ωB97X-D3(BJ) predicts that the encounter complex for gas-phase conversion of MoH₂Cl₂ and BH₃ into MoH₃Cl and BH₂Cl by ligand exchange (triplet) has a MBO(H–B) for the additional bond between reactants 1 and 2 of 0.65, a q_Hirshfeld (first reactant fragment) of 0.13 e and a net unpaired spin population on the atoms from the first reactant of 1.89.
ωB97X-D3(BJ) gives the encounter complex for gas-phase conversion of HfH₂I₂ and BH₃ into HfH₃I and BH₂I by ligand exchange (singlet) a MBO(H–B) for the additional bond between reactants 1 and 2 of 0.64 and a q_Hirshfeld (first reactant fragment) of 0.13 e.